First-principles data

When N on Te's site in MgCd7Te8 (space group F-43m) (site 16e at 0.12 0.12 0.12) is calculated with HSE06, the transition level above valence band (0/-1) is 0.09 eV and the transition level below conduction band (0/-1) is 1.67 eV.